Calculated properties

InF<sub>3</sub> surface with (01-12) orientation, top In atom (originally bonded to 6 F) carrying 1 TMEDA (TMEDA = tetramethylethylenediamine), simulation cell with a 1.17 nm² cross-section parallel to the surface by r2SCAN+rVV10 -> Bader charge of the In atom 2.16 e, total Bader charge of the ligands 0.39 e, outward displacement of the In atom 0.16 Å, length of the In atom's shortest bond to the surface 2.06 Å, number of the In atom's remaining bonds to the surface 5